DFT results

Task: estimate the r2SCAN result for a neutral Mg vacancy (site 2 of 2) in MgZnO2 (C222) (24-atom cell).
Answer: M<sub>tot</sub> per cell 2 μ_B and maximum local spin moment 0.432 μ_B

Task: estimate the r2SCAN+rVV10 result for an Au-on-Pb substitution (AuPb) (site 2 of 2) in Pb<sub>2</sub>ZrTiO<sub>6</sub> (No. 160) (1 in 8).
Answer: M<sub>tot</sub> per cell 1 μ_B and maximum local spin moment 0.381 μ_B

Task: estimate the PBEsol result for a neutral P-site vacancy (VP) (next to 3 Al and 1 In) in InAl<sub>5</sub>P<sub>6</sub> (No. 21) (24-atom cell) (remark: doubtful: the moment doesn't fit the electron count, so bands are partly filled on this k-mesh).
Answer: M<sub>tot</sub> per cell 0.777 μ_B and maximum local spin moment 0.047 μ_B

Q: What does SCAN0 give for a neutral Zn interstitial (Zn<sub>i</sub>) in zinc-blende ZnPo (32-atom cell)?
A: The M<sub>tot</sub> per cell is 0.000 μ_B and the maximum local spin moment is 0.000 μ_B.

Q: What does OFR2 give for an Ag-on-Zn substitution (AgZn) in ZnAl<sub>2</sub>GeN<sub>4</sub> (No. 121) (1 in 5)?
A: The M<sub>tot</sub> per cell is 1 μ_B and the maximum local spin moment is 0.237 μ_B.

Q: What does HSE03 give for a neutral missing F atom in Na2RuF6 (sodium ruthenium fluoride) (P-31m, no. 162) (27-site supercell)?
A: The M<sub>tot</sub> per cell is 7 μ_B and the maximum local spin moment is 2.017 μ_B.

Task: estimate the PBEsol result for an Ir-on-Al substitution (IrAl) in chalcopyrite CuAlSe<sub>2</sub> (1 in 10) (remark: doubtful).
Answer: M<sub>tot</sub> per cell 0.243 μ_B and maximum local spin moment 0.099 μ_B

Q: What does PBEsol+SOC give for a P-on-S substitution (PS) (site 1 of 7) in Hf<sub>2</sub>Zr<sub>2</sub>S<sub>7</sub>Se (No. 156) (1 in 28) (remark: doubtful: the moment doesn't fit the electron count, so bands are partly filled on this k-mesh)?
A: The M<sub>tot</sub> per cell is 0.527 μ_B, the maximum local spin moment is 0.061 μ_B and the largest orbital moment magnitude on any atom is 0.003 μ_B.